First-principles data

1. 2H-MoS2 (P63/mmc) with Nb on 3.12% of the Mo sites (5.8×10²⁰ cm⁻³), bulk layered crystal, periodic array of neutral dopants, at the undoped r2SCAN+rVV10 lattice, no spin-orbit coupling: r2SCAN on r2SCAN+rVV10 geometries (remark: not checked against measurements) v_doped/v_undoped (band velocity at the Fermi surface, supercell folding corrected) 0.98, Fermi-surface spectral weight of the unfolded band 87 %, contribution of niobium orbitals to the band on the Fermi surface (FS) 4.5 %, Fermi-surface band character from the original atom on the dopant site, before substitution 2.1 %
2. F-43m GaP containing 3.9×10²⁰ cm⁻³ of Be_Ga defects (1.56% of Ga sites), periodic array of neutral dopants, at the undoped r2SCAN lattice, no spin-orbit coupling: LAK on r2SCAN geometries (remark: not checked against measurements) v_doped/v_undoped (band velocity at the Fermi surface, supercell folding corrected) 0.99, Fermi-surface spectral weight of the unfolded band 98 %, contribution of beryllium orbitals to the band on the Fermi surface (FS) 0.5 %, Fermi-surface band character from the original atom on the dopant site, before substitution 0.4 %
3. F-43m AlP containing 3.8×10²⁰ cm⁻³ of Cd_Al defects (1.56% of Al sites), periodic array of neutral dopants, at the undoped r2SCAN lattice, no spin-orbit coupling: TASK on r2SCAN geometries (remark: not checked against measurements; its carriers are neither clearly free nor bound) relative valence-band velocity after folding correction, at a hole filling of one per dopant 0.76, retained unfolding weight (valence band, at the level for 1 hole per dopant) 54 %, Cd orbital weight in the valence band at EF for one hole per dopant 7.4 %, pre-doping valence-band weight on the substituted host atom at the energy reached by one hole per dopant 0.2 %
4. BAs (F-43m) with Cd on 3.12% of the B sites (1.1×10²¹ cm⁻³), periodic array of neutral dopants, at the undoped r2SCAN lattice, no spin-orbit coupling: LAK on r2SCAN geometries (remark: not checked against measurements; its carriers are neither clearly free nor bound) relative valence-band velocity after folding correction, at a hole filling of one per dopant 0.88, retained unfolding weight (valence band, at the level for 1 hole per dopant) 51 %, Cd orbital weight in the valence band at EF for one hole per dopant 12 %, pre-doping valence-band weight on the substituted host atom at the energy reached by one hole per dopant 1.4 %
5. W-doped rutile GeO₂ (P42/mnm) with 2.08% of the Ge sites substituted (7.5×10²⁰ cm⁻³), periodic array of neutral dopants, at the undoped r2SCAN lattice, site symmetry mmm, no spin-orbit coupling: DFT-r2SCAN (remark: not checked against measurements; another form is close in energy, and other methods may prefer it; dopant states pin the Fermi level, so the carrier count is an estimate) conduction-band velocity normalised to the undoped value, after correction for supercell folding, at the energy to which one electron per dopant would fill the band 0.98, Bloch character of the unfolded conduction band at the filling level for one electron per dopant atom 97 %, W-derived fraction of the conduction band (CB) at the nominal Fermi level for one electron per impurity 0.3 %, site-projected conduction-band weight (replaced atom, before doping, at the level reached with one electron per dopant) 1.2 %
6. cubic BN (F-43m) doped with Si on 6.25% of the B sites (5.3×10²¹ cm⁻³), periodic array of neutral dopants, at the undoped r2SCAN lattice, no spin-orbit coupling: TASK on r2SCAN geometries (remark: not checked against measurements) v_doped/v_undoped (band velocity at the Fermi surface, supercell folding corrected) 1.04, Fermi-surface spectral weight of the unfolded band 95 %, contribution of silicon orbitals to the band on the Fermi surface (FS) 13 %, Fermi-surface band character from the original atom on the dopant site, before substitution 4.1 %
7. GaAlAs2 (P-4m2) with C on 6.25% of the As sites (1.4×10²¹ cm⁻³), ordered alloy, periodic array of neutral dopants, at the undoped r2SCAN lattice, no spin-orbit coupling: HSE06 on r2SCAN geometries (remark: not checked against measurements) v_doped/v_undoped (band velocity at the Fermi surface, supercell folding corrected) 0.98, Fermi-surface spectral weight of the unfolded band 90 %, contribution of carbon orbitals to the band on the Fermi surface (FS) 1.8 %, Fermi-surface band character from the original atom on the dopant site, before substitution 4.8 %
8. F-43m ZnSe containing 3.4×10²⁰ cm⁻³ of I_Se defects (1.56% of Se sites), periodic array of neutral dopants, at the undoped r2SCAN lattice, no spin-orbit coupling: LAK on r2SCAN geometries (remark: not checked against measurements) v_doped/v_undoped (band velocity at the Fermi surface, supercell folding corrected) 0.99, Fermi-surface spectral weight of the unfolded band 99 %, contribution of iodine orbitals to the band on the Fermi surface (FS) 0.7 %, Fermi-surface band character from the original atom on the dopant site, before substitution 0.9 %
9. Sb-doped 2H-MoS₂ (P63/mmc) with 2.08% of S sites substituted (7.7×10²⁰ cm⁻³), bulk layered crystal, periodic array of neutral dopants, at the undoped r2SCAN+rVV10 lattice, no spin-orbit coupling: HSE06 on r2SCAN+rVV10 geometries (remark: not checked against measurements; its carriers are neither clearly free nor bound) relative valence-band velocity after folding correction, at a hole filling of one per dopant 0.90, retained unfolding weight (valence band, at the level for 1 hole per dopant) 80 %, Sb orbital weight in the valence band at EF for one hole per dopant 6.9 %, pre-doping valence-band weight on the substituted host atom at the energy reached by one hole per dopant 0.7 %
10. Ia-3 phase of In₂O₃ in which boron substitutes for 6.25% of the indium atoms (1.9×10²¹ dopants per cm³), periodic array of neutral dopants, site beside 6 O, at the undoped r2SCAN lattice, site symmetry 1, no spin-orbit coupling: DFT-r2SCAN (remark: not checked against measurements; another form is close in energy, and other methods may prefer it) conduction-band velocity normalised to the undoped value, after correction for supercell folding, at the energy to which one electron per dopant would fill the band 0.97, Bloch character of the unfolded conduction band at the filling level for one electron per dopant atom 87 %, B-derived fraction of the conduction band (CB) at the nominal Fermi level for one electron per impurity 0.5 %, site-projected conduction-band weight (replaced atom, before doping, at the level reached with one electron per dopant) 3.4 %
11. Sn-doped InAlP₂ (P-4m2, 3.12% of Al sites substituted, 3.4×10²⁰ cm⁻³), ordered alloy, periodic array of neutral dopants, at the undoped r2SCAN lattice, no spin-orbit coupling: LAK on r2SCAN geometries (remark: not checked against measurements) conduction-band velocity normalised to the undoped value, after correction for supercell folding, at the energy to which one electron per dopant would fill the band 0.97, Bloch character of the unfolded conduction band at the filling level for one electron per dopant atom 93 %, Sn-derived fraction of the conduction band (CB) at the nominal Fermi level for one electron per impurity 5.1 %, site-projected conduction-band weight (replaced atom, before doping, at the level reached with one electron per dopant) 0.6 %
12. cadmium-doped γ-InSe, R3m, with Cd substituting for 3.12% of the In atoms (5.3×10²⁰ /cm³), bulk layered crystal, periodic array of neutral dopants, site beside 3 Se and 1 In (in its layer's lower half, along z), at the undoped r2SCAN+rVV10 lattice, site symmetry 3m, no spin-orbit coupling: TASK on r2SCAN+rVV10 geometries (remark: not checked against measurements; another form is close in energy, and other methods may prefer it) v_doped/v_undoped (band velocity at the Fermi surface, supercell folding corrected) 0.98, Fermi-surface spectral weight of the unfolded band 84 %, contribution of cadmium orbitals to the band on the Fermi surface (FS) 4.0 %, Fermi-surface band character from the original atom on the dopant site, before substitution 0.9 %
13. Zn₂SnO₄ (P₄₁₂₂) with 12.5% W substitution for Sn (1.5×10²¹ cm⁻³), periodic array of neutral dopants, at the undoped r2SCAN lattice, no spin-orbit coupling: DFT-r2SCAN (remark: not checked against measurements; dopant states pin the Fermi level, so the carrier count is an estimate) band velocity relative to the undoped band's (corrected for the array's band folding, conduction band, at the level that 0.5 electrons per dopant would reach) 0.96, spectral weight kept by the unfolded band (conduction band, at the level that 0.5 electrons per dopant would reach) 94 %, share of the band on W (conduction band, at the level that 0.5 electrons per dopant would reach) 2.7 %, share of the band on the replaced atom before doping (conduction band, at the level that 0.5 electrons per dopant would reach) 2.7 %
14. 4H-SiC (space group P6₃mc) in which Zn replaces 2.78% of the C atoms (1.3×10²¹ cm⁻³), periodic array of neutral dopants, site beside 4 Si (hexagonal), at the undoped r2SCAN lattice, site symmetry 3m, no spin-orbit coupling: TASK on r2SCAN geometries (remark: not checked against measurements; another form is close in energy, and other methods may prefer it) relative valence-band velocity after folding correction, at a hole filling of one per dopant 0.92, retained unfolding weight (valence band, at the level for 1 hole per dopant) 76 %, Zn orbital weight in the valence band at EF for one hole per dopant 0.4 %, pre-doping valence-band weight on the substituted host atom at the energy reached by one hole per dopant 2.1 %
15. cubic BN (F-43m) doped with Si on 3.12% of the N sites (2.7×10²¹ cm⁻³), periodic array of neutral dopants, at the undoped r2SCAN lattice, site symmetry 3m, no spin-orbit coupling: LAK on r2SCAN geometries (remark: not checked against measurements; another form is close in energy, and other methods may prefer it) relative valence-band velocity after folding correction, at a hole filling of one per dopant 0.81, retained unfolding weight (valence band, at the level for 1 hole per dopant) 66 %, Si orbital weight in the valence band at EF for one hole per dopant 1.5 %, pre-doping valence-band weight on the substituted host atom at the energy reached by one hole per dopant 2.6 %
16. In₂O₃:Hf (Ia-3, [Hf] = 4.8×10²⁰ cm⁻³, 1.56% of In sites), periodic array of neutral dopants, site beside 6 O, at the undoped r2SCAN lattice, site symmetry 2, no spin-orbit coupling: LAK on r2SCAN geometries (remark: not checked against measurements; another form is close in energy, and other methods may prefer it) v_doped/v_undoped (band velocity at the Fermi surface, supercell folding corrected) 0.99, Fermi-surface spectral weight of the unfolded band 99 %, contribution of hafnium orbitals to the band on the Fermi surface (FS) 0.4 %, Fermi-surface band character from the original atom on the dopant site, before substitution 0.9 %
17. V-substituted 3C-SiC (F-43m, 1.56% of the Si sublattice, dopant concentration 7.6×10²⁰ cm⁻³), periodic array of neutral dopants, at the undoped r2SCAN lattice, site symmetry -42m, no spin-orbit coupling: DFT-r2SCAN (remark: not checked against measurements; another form is close in energy, and other methods may prefer it) conduction-band velocity normalised to the undoped value, after correction for supercell folding, at the energy to which one electron per dopant would fill the band 0.89, Bloch character of the unfolded conduction band at the filling level for one electron per dopant atom 88 %, V-derived fraction of the conduction band (CB) at the nominal Fermi level for one electron per impurity 12 %, site-projected conduction-band weight (replaced atom, before doping, at the level reached with one electron per dopant) 1.1 %
18. wurtzite CdS (P63mc) with Ga on 6.25% of the Cd sites (1.2×10²¹ cm⁻³), periodic array of neutral dopants, at the undoped r2SCAN+rVV10 lattice, no spin-orbit coupling: LAK on r2SCAN geometries (remark: not checked against measurements; the mass is rough, as the band is strongly mixed) v_doped/v_undoped (band velocity at the Fermi surface, supercell folding corrected) 1.01
19. Se-doped 2H-MoS₂ (P63/mmc) with 1% of S sites substituted (3.7×10²⁰ cm⁻³), bulk layered crystal, periodic array of neutral dopants, at the undoped r2SCAN+rVV10 lattice, no spin-orbit coupling: TASK on r2SCAN+rVV10 geometries (remark: not checked against measurements) conduction-band velocity normalised to the undoped value, after correction for supercell folding, at the energy to which one electron per dopant would fill the band 1.01, Bloch character of the unfolded conduction band at the filling level for one electron per dopant atom 100 %, Se-derived fraction of the conduction band (CB) at the nominal Fermi level for one electron per impurity 0.4 %, site-projected conduction-band weight (replaced atom, before doping, at the level reached with one electron per dopant) 0.3 %
20. 4H-SiC (space group P6₃mc) in which Be replaces 6.25% of the C atoms (3.0×10²¹ cm⁻³), periodic array of neutral dopants, site beside 4 Si (quasi-cubic), at the undoped r2SCAN lattice, site symmetry 3m, no spin-orbit coupling: LAK on r2SCAN geometries (remark: not checked against measurements; another form is close in energy, and other methods may prefer it) relative valence-band velocity after folding correction, at a hole filling of one per dopant 0.79, retained unfolding weight (valence band, at the level for 1 hole per dopant) 61 %, Be orbital weight in the valence band at EF for one hole per dopant 0.5 %, pre-doping valence-band weight on the substituted host atom at the energy reached by one hole per dopant 4.3 %
21. C-doped Si₃Ge (P-4m2, 0.521% of Si sites substituted, 1.9×10²⁰ cm⁻³), ordered alloy, periodic array of neutral dopants, site beside 4 Si, at the undoped r2SCAN lattice, site symmetry -42m, no spin-orbit coupling: TASK on r2SCAN geometries (remark: not checked against measurements; another form is close in energy, and other methods may prefer it) conduction-band velocity normalised to the undoped value, after correction for supercell folding, at the energy to which one electron per dopant would fill the band 1.01, Bloch character of the unfolded conduction band at the filling level for one electron per dopant atom 98 %, C-derived fraction of the conduction band (CB) at the nominal Fermi level for one electron per impurity 0.1 %, site-projected conduction-band weight (replaced atom, before doping, at the level reached with one electron per dopant) 0.2 %